First-principles data

At the DFT (PBEsol) level, AlGa2N2As (Imm2, orthorhombic) (remark: without LO-TO splitting) shows a highest optical phonon frequency at Γ of 641 cm^-1.